DFT results

We ran HSE06 on monoclinic MnWCo₃ (Cc, #9) and found that its average DOS within approximately ±0.2 eV of the Fermi level is 0.325 states/eV per atom, its spin polarisation near the Fermi level is -23.82 % and its largest on-site spin moment is 3.530 μ_B.
When AlB2-type plutonium diboride is calculated with r2SCAN (remark: not the ground state), the average DOS within approximately ±0.2 eV of the Fermi level is 0.996 states/eV per atom, the mean magnitude of the group velocity on the Fermi surface is 2.428 10⁵ m/s, the spin polarisation near the Fermi level is 54.25 % and the largest on-site spin moment is 4.153 μ_B.
When monoclinic Pt₃AgCu₄ (P2/m, #10) is calculated with r2SCAN, the average DOS within approximately ±0.2 eV of the Fermi level is 0.376 states/eV per atom.
We ran r2SCAN+rVV10 on Re3S5Se (P3m1) and found that its average DOS within approximately ±0.2 eV of the Fermi level is 0.879 states/eV per atom.
We ran SCAN on Sr3Zn (P4/mmm) and found that its average DOS within approximately ±0.2 eV of the Fermi level is 0.938 states/eV per atom and its mean magnitude of the group velocity on the Fermi surface is 3.520 10⁵ m/s.
When SnSe (I4/mmm) is calculated with SCAN, the average DOS within approximately ±0.2 eV of the Fermi level is 0.058 states/eV per atom.
When trigonal Sb₂AgTe₄ (P3m1, #156) is calculated with r2SCAN+rVV10, the average DOS within approximately ±0.2 eV of the Fermi level is 0.446 states/eV per atom.
When rhombohedral GaSb₄P₂As₃ (R3m, #160) is calculated with PBEsol, the average DOS within approximately ±0.2 eV of the Fermi level is 0.212 states/eV per atom.
We ran BEEF-vdW on orthorhombic Y₃Ge₇ (Cmmm, #65) and found that its average DOS within approximately ±0.2 eV of the Fermi level is 0.392 states/eV per atom.
When tetragonal CaCoNiGe₂ (P4₂/mmc, #131) is calculated with PBEsol, the average DOS within approximately ±0.2 eV of the Fermi level is 0.681 states/eV per atom, the spin polarisation near the Fermi level is 1.67 %, the largest on-site spin moment is 0.499 μ_B, the modulus of rigidity (Hill average) is 54.10 GPa, the Hill Young's modulus EH is 137.7 GPa and the C11 is 171.1 GPa.
We ran r2SCAN+SOC on hexagonal ScAuGa (P6̄2m, #189) and found that its average DOS within approximately ±0.2 eV of the Fermi level is 0.243 states/eV per atom.
When orthorhombic ordered ScCu₂Si₀.₅Ge₀.₅C (Amm2, #38) is calculated with PBEsol, the average DOS within approximately ±0.2 eV of the Fermi level is 0.418 states/eV per atom.
We ran LDA on tetragonal TaCo₂Al₃ (P4/mmm, #123) and found that its average DOS within approximately ±0.2 eV of the Fermi level is 0.519 states/eV per atom.
When tetragonal YAu₂Ga₂ (P4/nmm, #129) (in the YCu₂Ga₂ lattice) is calculated with PBEsol (remark: doubtful), the average DOS within approximately ±0.2 eV of the Fermi level is 0.420 states/eV per atom.
We ran PBEsol on tetragonal Y₅Cu₄Ga (P4/mmm, #123) (-2.4% strain applied along the [001] axis) and found that its average DOS within approximately ±0.2 eV of the Fermi level is 0.600 states/eV per atom and its uniaxial stress (+ tensile, − compressive) is -2.474 GPa.
We ran PBEsol on rhombohedral BaSrRhPb (R3m, #160) and found that its average DOS within approximately ±0.2 eV of the Fermi level is 1.042 states/eV per atom.
When Ni2Al3 (I4/mmm) is calculated with AM05, the average DOS within approximately ±0.2 eV of the Fermi level is 0.262 states/eV per atom.
When rhombohedral TaHf₂C₂ (R3̄m, #166) is calculated with PBEsol, the average DOS within approximately ±0.2 eV of the Fermi level is 0.676 states/eV per atom.
We ran PBEsol on tetragonal Lu₅Cu₄Al (P4/mmm, #123) and found that its average DOS within approximately ±0.2 eV of the Fermi level is 0.577 states/eV per atom.
When hexagonal Sr₂PdLiAs₂ (P6̄m2, #187) is calculated with N12-SX, the average DOS within approximately ±0.2 eV of the Fermi level is 0.236 states/eV per atom.
We ran r2SCAN on orthorhombic copper(II) oxide (CuO) (Cmce, #64) (uniaxial ε_[100] = +1%, ε⊥ = 0) and found that its average DOS within approximately ±0.2 eV of the Fermi level is 0.610 states/eV per atom, its strain energy per atom is 1.073 meV atom⁻¹ and its uniaxial stress (+ tensile, − compressive) is 3.610 GPa.
We ran HSE06 on tetragonal Ta₂Ru₄CoNi (P4/mmm, #123) (uniaxial ε_[001] = -3%, ε⊥ = 0) and found that its average DOS within approximately ±0.2 eV of the Fermi level is 0.594 states/eV per atom.
When Ru7Pt (Fmm2) is calculated with r2SCAN, the average DOS within approximately ±0.2 eV of the Fermi level is 0.848 states/eV per atom.
We ran HSE06 on monoclinic antimony monophosphide (SbP) (C2/m, #12) and found that its average DOS within approximately ±0.2 eV of the Fermi level is 0.172 states/eV per atom and its mean magnitude of the group velocity on the Fermi surface is 13.93 10⁵ m/s.